tetragonal BaLaMg2Ni [P4/mmm] by r²SCAN → bulk modulus 35 GPa